First-principles data

crystal; case; method; remark; result
initially bare Ge(100), with buckled dimers (p(2×2)), then modified (added HF: 1.6 per nm²); recoil ejection of GeF from the surface, kick along the outward normal to the group GeF as a whole, which has 3 Ge-Ge bonds to the surface and whose Ge lies 1.68 Å below the highest atom, 1.28 nm² cell at 0 K, one trajectory after a recoil of 6.676 eV; r²SCAN molecular dynamics; -; "greatest force pulling the GeF back 3.23 eV/Å; rise of the GeF at the greatest force 0.89 Å; angle of its flight from the normal (as the GeF comes clear) 36 degrees; kinetic energy of its lateral motion (as the GeF comes clear) 0.34 eV; kinetic energy of its rotation and vibration (as the GeF comes clear) 0.06 eV; kinetic energy of the slab (as the GeF comes clear) 0.41 eV"
In-Ga-O in the amorphous phase (In:Ga at. ratio 1:2); "In atom (neighbours O at 2.07, 2.08, 2.11, 2.12 and 2.26 Å; nearest metal Ga at 3.02 Å; 2.19 Å from the defect) at an O vacancy (charge +2; the missing O was bonded to 2 In and 1 Ga; nearest metals Ga at 2.1 Å, In at 2.2 Å, In at 2.4 Å, Ga at 2.9 Å and Ga at 3.4 Å)"; HSE06 ΔSCF on r²SCAN geometries; "not checked against measurements; a learned potential made the glass; without the cell's charged background, about 0.2 eV higher per unit of positive charge"; core-level In 3d binding-energy shift (relative to its element's mean in the defect-free film) -0.05 eV